DFT results

* AgCu5O2 (No. 8): PBEsol+U theoretical band-gap energy 0.0 eV
* chalcopyrite copper aluminum disulfide: r2SCAN theoretical band-gap energy 2.3 eV; vs measured: band gap 3.49 eV (chalcopyrite, direct)